Simulation summary

With DFT (LDA), we obtain for a Cl-on-C substitution (Cl_{C}) in rhombohedral NbTaCN (space group R3m) (1 in 7) a unit-cell parameter a of 3.149 Å, a cell parameter along the c axis of 15.41 Å, an average of the 6 shortest interatomic distances from the doping site of 2.533 Å and an atomic volume change ΔΩ/Ω_0 of 3.159 %.

Calculations on a freestanding sheet of PbS (lead sulfide) with DFT (LDA) yield a unit-cell parameter a of 4.122 Å and a thickness between the outermost atoms of 2.812 Å.